According to B2GP-PLYP-D3(BJ)//ωB97X-D3(BJ), the gas-phase dissociative ionization e⁻ + Pt(CO)2(SMe2) → Pt(CO)2 + Me2S⁺ + 2 e⁻ (remark: not checked against measurements) has a thermochemical threshold energy at 0 K of 9.37 eV. At the LC-ωPBE-D3(BJ)/SMD//B3LYP-D4 level, the cleavage of the Si–N bond in the silicon nitride model cluster Si(NH2)3-NH2 by aqueous HF2⁻ in the presence of NH4⁺ (3 further explicit waters, etchant at 1 mol/L, its parts already together, an alternative to the lowest path found, associative path) (remark: this method missed its lab check; ωB97M-V's Si-N barriers are far below those from measured etch rates) shows a Gibbs energy barrier at 25 °C (largest rise from the reactants or any minimum reached first) of 31.0 kJ/mol. According to r²SCAN on r²SCAN+rVV10 geometries, reacted SiH3(NiPr2) (split into C6H14NSi (on Ir and O), 2 × H (on Ir) and OH (with O from the slab, with no bond to the surface)) on (111) surface of iridium with 25% of its fcc hollows occupied by oxygen in a 2×2 superstructure (coverage 0.98 per nm²) (remark: other products may be lower) has a work function with the adsorbate of 4.92 eV. At the ωB97M-V//ωB97X-D3(BJ) level, the gas-phase dissociative ionization e⁻ + Ta(NtBu)F3 → TaF3⁺ + NtBu + 2 e⁻ (remark: not checked against measurements) shows a thermochemical threshold energy at 0 K of 14.00 eV. At the optB88-vdW//rev-vdW-DF2 level, the reaction H2* + Cl* → HCl* + H* on Al-terminated γ-TiAl(110) (remark: not checked against measurements) shows a reaction energy (each species adsorbed separately) of 0.64 eV. According to r2SCAN, an O vacancy (charge +1; the missing O was bonded to 4 In; nearest metals In at 2.2 Å, In at 2.3 Å, In at 2.4 Å and In at 2.7 Å) in a-InGaZnO (In:Ga:Zn = 10:1:1) (remark: not checked against measurements; a learned potential made the glass; it may ionize in a larger cell; this form is never the stable one in HSE06) has a standard deviation of the whole ESR pattern from In, Ga and H hyperfine splittings of 215.8 mT, a standard deviation of the whole ESR pattern from In, Ga and H hyperfine splittings (without the nucleus that adds most) of 84.7 mT and a participation ratio of the spin (as a share of a cell of about 180 atoms) of 0.125. At the transition-state theory on HSE06-D3(BJ)//r²SCAN+rVV10 level, the reaction [C4H9S]* + TiCl4 → Cl* + [C4H9S]TiCl3 at a full inhibitor layer of butanethiol (bound by BuSH + OH* → C4H9S* + H2O; 2.7 per nm²), less one molecule per cell, on amorphous TiO2 with 4.1 OH per nm² (1.46 nm² cell, gas at 10 Pa) (remark: not checked against measurements; in the adsorbed product the ligand only bridges to the surface; no saddle was found; one patch of a glass that a learned potential made; the products lie above the transition state; with estimated vibrations) shows a log10 of the net rate per site in s⁻¹, ignoring competing reactions (150 °C) of -5.1, a log10 of the net rate per site in s⁻¹, ignoring competing reactions (250 °C) of -0.8 and a log10 of the net rate per site in s⁻¹, ignoring competing reactions (350 °C) of 2.4. At the scalar-relativistic r²SCAN level, an isolated neutral Be–Ti atom pair (lowest electronic state found, spin-unrestricted) (remark: spin-contaminated, so the true ground state's may differ) shows a net number of unpaired spins (1.8 Å apart) of 4 and a net number of unpaired spins (2 Å apart) of 4. According to transition-state theory on ωB97M-V//r²SCAN+rVV10, the reaction MoOCl3* + H2 → MoHCl3(OH)* on methyl-functionalized amorphous SiO2 representing SiOCH (Si-CH3 density 2.8 nm⁻², OH density 1.4 nm⁻²) after the surface reaction O-H* + MoOCl4 → O-MoOCl3* + HCl (1.45 nm² cell, gas at 10 Pa) (remark: not checked against measurements; one patch of a glass that a learned potential made; the product can fall back, so it assumes a further step that takes 1 s; the reference surface relaxed to a lower form; the slab may have a lower form; with estimated vibrations) has a log10 of the net rate per site in s⁻¹, ignoring competing reactions (150 °C) of -23.9, a log10 of the net rate per site in s⁻¹, ignoring competing reactions (250 °C) of -18.9, a log10 of the net rate per site in s⁻¹, ignoring competing reactions (350 °C) of -17.0 and a log10 of the net rate per site in s⁻¹, ignoring competing reactions (450 °C) of -16.2. According to PBEsol, off-center substitutional Cl at the Zr site in tetragonal ZrAl3 (space group I4/mmm, no. 139) (D023 structure) (remark: not checked against measurements) has a formation energy relative to that of Cl's most stable site (extreme Al-rich limit, where a native defect costs no energy) of 0.00 eV, a formation energy relative to that of Cl's most stable site (extreme Zr-rich limit, where a native defect costs no energy) of 1.41 eV and a formation energy relative to that of Cl's most stable site (chemical potentials midway between their two extremes) of 0.00 eV. According to RPBE//r²SCAN+rVV10, the reaction (O)2GaMe* + H2O → (O)2Ga(OH)* + CH4 (co-reactant's ligand exchange; following O-H* + GaMe3 → O-GaMe2* + CH4 and then O-H* + O-GaMe2* → (O)2GaMe* + CH4; the grafted Ga is bonded to two O and two OH of the surface) on hydroxylated β-Ga2O3(010) surface (5.8 terminal OH nm⁻², 5.8 bridging OH nm⁻²) (1.37 nm² cell) (remark: r2SCAN+rVV10 missed its lab check on barriers; a higher saddle may lie on the way; a lower path may exist; the barrier may be largely the molecule's release from another site) has an activation barrier (from the adsorbed state) of 1.46 eV, a transition-state energy (relative to the separated reactants) of 1.08 eV and a reverse barrier (from the adsorbed products) of 1.19 eV. According to LDA on r²SCAN+rVV10 geometries, a 180° wall with an (100) wall plane in the polar o-phase (Pca2_1) of ZrO2 (with the tetragonal pattern kept and the polar layers shifted by half a cell, at +1% biaxial strain across the polar axis) (remark: not checked against measurements) has a wall energy of 405.3 mJ/m² and a barrier for the whole wall to move one step (with oxygen staying in its cation tetrahedron) of 23.1 mJ/m². At the HSE06-D3(BJ)//r²SCAN+rVV10 with a ωB97M-V cluster correction level, the etch step H(g) → H (on the site's own Si), with the surface's Ge-Si parted (the first reaction of H• near the Si-Si dimer bond of (*Ge)(*Si)(*SiH)SiH; Ge in place of one of the site's Si neighbours) on H-terminated Si(100)-(2×1), one H per dimer atom (1.18 nm² cell) (remark: not checked against measurements) shows a reaction energy (from the separated reactants to the product) of -1.14 eV. According to r²SCAN on r²SCAN+rVV10 geometries, the reaction Si-O + H2 → Si-H + H-O of one molecule with one Si-O bond in methylated silica glass (SiCOH) with three Si atoms for every two methyl groups (simulation cell Si27C18O45H54) (at one 1.64 Å bond picked as typical, with the attacked Si bonded to 3 O and 1 C, and the leaving O to 2 Si at an angle of 138° to the bond) (remark: the same calculation in r2SCAN+rVV10 missed its lab check on reaction energies; the glass is a bond-switching model) has a reaction energy (from the free gas and the empty glass, negative if favourable) of 1.25 eV. At the transition-state theory on optB88-vdW//r²SCAN+rVV10 level, the reaction Ru(EtCp)(dmpd) → Ru(dmpd)* + EtCp* (Ru(EtCp)(dmpd) = (2,4-dimethylpentadienyl)(ethylcyclopentadienyl)ruthenium) at a full inhibitor layer of butanethiol (bound by BuSH → C4H9S* + ½ H2; 5.6 per nm²) on bare TiN(100) surface (1.78 nm² cell, gas at 10 Pa) (remark: not checked against measurements; a structure isn't fully relaxed; a surface atom is drawn up, over an unknown barrier; from a constrained structure, not a true saddle; its electronic state is in doubt; the inhibitors move aside, over an unknown barrier; the reference layer relaxed to a lower form; with estimated vibrations) shows a Arrhenius activation energy of the reaction from the adsorbed state (250 °C) of 7.68 eV, a log10 of the rate constant of the reaction from the adsorbed state in s⁻¹ (250 °C) of -60.1 and a log10 of the reaction probability per collision (250 °C) of -74.1. At the PBE0-D3(BJ) on r²SCAN+rVV10 geometries level, the reaction Si-N + NH3 → Si-NH2 + H-N of one molecule with one Si-N bond in amorphous SiCN:H with a hydrogen content of 21 at.% (simulation cell Si46N32C26H28) (at one 1.86 Å bond picked as typical, with the attacked Si bonded to 2 N and 2 C, and the leaving N to 3 Si at angles of 117° and 128° to the bond) (remark: the glass is a bond-switching model; this glass's gap and easiest reactions may be those of defects) shows a theoretical gap of the cell at Γ (before the molecule comes) of 3.24 eV, a theoretical gap of the cell at Γ (with the molecule beside it, before it reacts) of 3.18 eV and a theoretical gap of the cell at Γ (in the product) of 3.08 eV.